Calculated properties

r2SCAN, for the best-conducting or the mean polarisation run on alpha-Fe6Ga5 (remark: above a zero of ε1 at 4.21 eV that is too damped to count) finished: Epl of the lowest plasmon mode (best-conducting or average polarization) = 17.27 eV
r2SCAN run on Pd2InAs (space group #14) finished: rms Fermi velocity = 6.10 10⁵ m/s
r2SCAN run on LaCuTe2 (space group P3m1) finished: elastic shear modulus = 24 GPa, E-modulus = 61 GPa
phonons at Γ and the response to a field (r2SCAN) run on Ba2GaGeP (space group P21/m) finished: static dielectric constant used in AMSET = 26.8, effective polar optical phonon energy ħω_po = 17 meV
r2SCAN run on ScTiGe4 (space group Amm2), (110) surface finished: vacuum work function = 4.18 eV
strained cells' levels (r2SCAN, without spin-orbit coupling) run on Sr3CeS7 (space group #44) finished: deformation potential constant E1 for electrons = 0.8 eV
r2SCAN run on Sr3Au4Si4 (space group #71) finished: formation energy from the elements = -0.63 eV atom⁻¹
r2SCAN with the gap of HSE06, with independent particles run on SrCa3Sn4O12 (space group Pm) finished: largest principal static electronic refractive index n(0) = 1.92, E0 (Wemple-DiDomenico model) = 9.7 eV